Simulation summary

[r2SCAN] CsTa8Ga2Sb4 in P4/mmm: formation energy = -0.21 eV per atom
[r2SCAN] Mn3(AsO4)2 in P4332, (100) surface (remark: may be polar): surface energy = 0.72 J/m²